r2SCAN+U+rVV10 gives NaTl2CrBr6 in P21/c a Na-site Vzz of -0.122 ×10²¹ V/m², a sodium electric field gradient (EFG) asymmetry parameter of 0.33, a magnitude of the Na quadrupole coupling constant of 0.307 MHz, a highest Na NQR frequency of 0.157 MHz, a Tl-site Vzz of -4.03 ×10²¹ V/m² and a thallium electric field gradient (EFG) asymmetry parameter of 0.72.

r2SCAN meta-GGA predicts that Cu5Au4Zn2 in #10 has an average interband dielectric loss factor ε″ over the 800–2500 nm band of 43.

r2SCAN+rVV10 gives PtAl2Br4Cl4 in #12 an energy separation ΔE to the next valence band of 0.01 eV.

r2SCAN meta-GGA gives CsCl-type GdAl in #221 an imaginary part of the interband dielectric function at 3 eV of 15 and an imaginary part of the interband dielectric function at 5 eV of 4.7.

r2SCAN+rVV10 predicts that KPrSiS4 in #4 has an electron density-of-states effective mass of 2.0 m_0, an effective density of states at the conduction band edge at room temperature of 6.8e+19 cm^-3, an E_CB2 − E_CB1 of 0.53 eV, a hole effective mass of 1.1 m_0, a valence-band density-of-states effective mass of 4.7 m_0 and a VB effective density of states at room temperature of 2.5e+20 cm^-3.

r2SCAN meta-GGA predicts that Hf3Pd2Cu in #123 has a magnitude of the Cu quadrupole coupling constant of 12.5 MHz and a highest Cu NQR frequency of 6.24 MHz.

r2SCAN meta-GGA predicts that Cu5SnP in #123 has a shortest Cu–P bond length of 2.35 Å, a minimum Cu–Cu interatomic distance of 2.58 Å and a shortest Cu–Sn bond length of 2.70 Å.

r2SCAN meta-GGA gives Zr5S4 in #87 an elastic modulus c11 of 113 GPa, an elastic modulus c12 of 97.0 GPa, an elastic modulus c13 of 65.9 GPa, an elastic modulus c33 of 174 GPa, an elastic modulus c44 of 56.1 GPa and an elastic modulus c66 of 32.4 GPa.

HSE06 hybrid DFT predicts that K3Pr2PmO6 in C2/m (remark: 4f levels left out) has a calculated direct gap Eg^dir of 5.17 eV.

r2SCAN+rVV10 predicts that BaTi4Te8 in R-3m has a Ba-site Vzz of -6.86 ×10²¹ V/m², a barium electric field gradient (EFG) asymmetry parameter of 0.00, a magnitude of the Ba quadrupole coupling constant of 39.2 MHz and a highest Ba NQR frequency of 19.6 MHz.

r2SCAN meta-GGA gives SrGa2As2O7 in #155 a magnitude of the Ga quadrupole coupling constant of 16.3 MHz, a highest Ga NQR frequency of 8.14 MHz, an As-site Vzz of -25.9 ×10²¹ V/m², an arsenic electric field gradient (EFG) asymmetry parameter of 0.00, a magnitude of the As quadrupole coupling constant of 195 MHz and a highest As NQR frequency of 97.3 MHz.

r2SCAN + SOC gives CsNa2BO3 in #59 a spin-orbit-induced spin splitting in the valence band of 0.00 meV, a spin-splitting parameter α of the valence band of 0.00 eV Å, a spin-splitting energy ΔE (CB) of 0.00 meV and a linear spin-splitting coefficient of the conduction band of 0.00 eV Å.

r2SCAN meta-GGA gives Ca5Al in #62 a formation energy from the elements of -0.07 eV/atom.

HSE06 hybrid DFT gives Rb2Cd3ZnF12 in #166 a calculated band gap of 0.00 eV.

r2SCAN meta-GGA gives Sr8Ag in I4/mmm a volume-normalised absorption cross-section of a small spherical particle in water over 400–700 nm of 68 μm²/μm³ and a volume-normalised absorption cross-section of a small spherical particle in water over 700–1350 nm of 6.0 μm²/μm³.

r2SCAN + SOC gives CaB6O10 in P21/c a spin-orbit-induced spin splitting in the valence band of 0.00 meV, a spin-splitting parameter α of the valence band of 0.00 eV Å, a spin-splitting energy ΔE (CB) of 0.00 meV and a linear spin-splitting coefficient of the conduction band of 0.00 eV Å.